First-principles data

At the GGA-PBE level, lithium barium magnesium silicide (Li2BaMg2Si2) in R-3m shows a bulk elastic modulus of 40 GPa.
According to r2SCAN+U, Co2O(PO4) in P-1 has a bulk elastic modulus of 129 GPa.
At the r²SCAN level, HfWF3 in Pmmm shows a bulk elastic modulus of 79 GPa.
At the GGA-PBE level, EuVO3 in Pm-3m shows a bulk elastic modulus of 184 GPa.
At the r2SCAN+rVV10 level, Lu8B18O27Cl24 in P3 shows a bulk elastic modulus of 26 GPa.
According to r²SCAN, intermetallic CeYNi4 in F-43m (spin polarization neglected) has a bulk elastic modulus of 130 GPa.
At the r²SCAN level, beta′-MgAg shows a bulk elastic modulus of 71 GPa. In experiments on MgAg (Pm-3m), the bulk modulus is 67.6 GPa (beta', single crystal, 150 K, from single-crystal elastic constants).
At the r2SCAN+U level, VO2F in P31 shows a bulk elastic modulus of 35 GPa.